DFT results

With PBEsol, we obtain for tetragonal Hg2 Mg2 S3 Te1 [P4mm, #99] a formation energy of -0.66 eV/atom.